First-principles data

formula & symmetry & method & calculated band-gap energy [eV] \\
\hline
trigonal Sr$_{7}$Al$_{13}$ & No. 164 & r²SCAN & 0.00 \\
orthorhombic La$_{2}$In$_{3}$Si & No. 25 & r²SCAN & 0.00 \\
rhombohedral CsLi$_{6}$NbO$_{6}$ & No. 166 & r²SCAN & 4.15 \\
RaEuZr2O6 & P4/mmm & HSE06 & 2.34 \\
monoclinic AgIn(HPO$_{4}$)$_{2}$ & No. 14 & HSE06 & 4.44 \\
K2Cu2VTe4 & C222 & HSE06 & 0.00 \\
triclinic Ag$_{2}$MnAuCl$_{8}$ & No. 2 & HSE06 & 1.10 \\
rhombohedral Cu$_{3}$CrTe$_{3}$S & No. 160 & HSE06 & 0.00 \\
tetragonal PdPt$_{12}$Sn$_{3}$ & No. 123 & r²SCAN & 0.00 \\
AgCuZrTe3 & C2/m & HSE06 & 0.69 \\
Rb2Pt3US6 & Fmmm & r²SCAN & 0.40 \\
triclinic TlPuSn$_{2}$Cl$_{8}$ & No. 2 & HSE06 & 3.28 \\